First-principles data

compound  symmetry  system  functional  remark  ¹⁷⁷Hf Fermi contact hyperfine interaction [MHz]  axial part (A∥ − A_iso)/2 of the ¹⁷⁷Hf hyperfine tensor [MHz]
monoclinic HfO2  P21/c  F on O's site next to Nb on Hf's site, charge +1, spin 1/2, on the O site with 3 Hf at a mean 2.08 Å, about C1 symmetry, nucleus: Hf with 7 O at 2.04 to 2.28 Å, 3.47 Å from the atom with the most spin  r2SCAN on HSE06 geometries  hardly checked against measurements for such a metal; the isotropic part lacks core polarization  8.11  0.33